Computed values

AlVO4 (Cmcm) was studied in LDA, where its heat of formation equals -2.90 eV atom⁻¹.

Within WC, Cs3TeO4F (P-43m) (remark: doubtful: it includes the strain energy of another functional's geometry) is found to have a heat of formation of -1.72 eV atom⁻¹.

ScBi₃Se₄Cl₄ (Cm, No. 8) was studied in LDA (remark: doubtful: it includes the strain energy of another functional's geometry), where its heat of formation equals -1.10 eV atom⁻¹.

TaV₂C₂ (Immm, No. 71) was studied in r2SCAN+SOC, where its heat of formation equals -0.67 eV atom⁻¹.

Within r2SCAN+rVV10, CrNi₂Ag (P4/mmm, No. 123) is found to have a heat of formation of 0.28 eV atom⁻¹.

Within r²SCAN, Sr₄Sn₂SiGe₃ (Cm, No. 8) is found to have a heat of formation of -0.60 eV atom⁻¹.

dihafnium nitride (Hf₂N) (Pnnm, No. 58) was studied in r2SCAN+SOC, where its heat of formation equals -1.36 eV atom⁻¹.

Ga₂Al₃P₃Sb₂ (R3m, No. 160) was studied in HSE, where its heat of formation equals -0.42 eV atom⁻¹.

Sc2HfIn3 (P4/mmm) was studied in LDA, where its heat of formation equals -0.46 eV atom⁻¹.

ScTaO4 (I-4m2) was studied in WC (remark: doubtful: it includes the strain energy of another functional's geometry), where its heat of formation equals -3.23 eV atom⁻¹.

MgAu₂Al (P4/mmm, No. 123) was studied in MACE-MPA-0 (machine-learned potential), where its heat of formation equals -0.47 eV atom⁻¹.

BaAuZn2Sn (I4mm) was studied in AM05, where its heat of formation equals -0.43 eV atom⁻¹.

Ba₃Se₂Te (P3̄m1, No. 164) was studied in r²SCAN, where its heat of formation equals -2.29 eV atom⁻¹.

Within PET-OMat-S (machine-learned potential), PbSiC (P3̄m1, No. 164) is found to have a heat of formation of 0.75 eV atom⁻¹.

Within HSE, ReRhCoSi (F4̄3m, No. 216) is found to have a heat of formation of -0.09 eV atom⁻¹.

CdZnPb₂As₄ (I4̄, No. 82) was studied in r2SCAN+SOC (remark: doubtful: it includes the strain energy of another functional's geometry), where its heat of formation equals -0.08 eV atom⁻¹.

Within AM05, Zn₄S₂SeTe (I4̄2m, No. 121) (remark: doubtful: it includes the strain energy of another functional's geometry) is found to have a heat of formation of -0.60 eV atom⁻¹.

Within GGA-PBEsol, CdAg2TiS4 (I-4) is found to have a heat of formation of -0.64 eV atom⁻¹.

Ni10SnSb (C2/m) was studied in PET-OMat-S (machine-learned potential), where its heat of formation equals -0.08 eV atom⁻¹.

Sc₃GaO (Pmmm, No. 47) was studied in HSE (remark: doubtful: it includes the strain energy of another functional's geometry), where its heat of formation equals -1.50 eV atom⁻¹.

Within GGA-PBEsol, SrAgI₃Br₃ (P1, No. 1) is found to have a heat of formation of -0.97 eV atom⁻¹.

Within SevenNet-0 (machine-learned potential), TiCrC2 (R3m) is found to have a heat of formation of -0.34 eV atom⁻¹.

Within GGA-PBEsol, VCr₂W₃Pt₆ (C2/m, No. 12) is found to have a heat of formation of -0.25 eV atom⁻¹.

Mo₃S₂SeTe₃ (Cm, No. 8) was studied in r2SCAN+rVV10 (remark: doubtful: it includes the strain energy of another functional's geometry), where its heat of formation equals -0.60 eV atom⁻¹.